1. MgSnO3 in R3c: r²SCAN formation energy -2.32 eV per atom
2. Ba2InSbSe5 in Cmc21: r²SCAN electronic permittivity 7.64